{"formula": "La5Ag2In", "sg": "I4/mcm", "case": "neutral indium vacancy (V_In), 32-atom supercell, referenced to the pure elements", "xc": "DFT-HSE06", "remark": "doubtful: it includes the strain energy of another functional's geometry", "formation energy E_f [eV]": 2.5}
{"formula": "SbSI", "sg": "C2/m", "case": "neutral helium interstitial (He_i), 36-atom supercell, referenced to the pure elements", "xc": "PET-OMat-S+D3(BJ) (machine-learned potential)", "formation energy E_f [eV]": 0.4}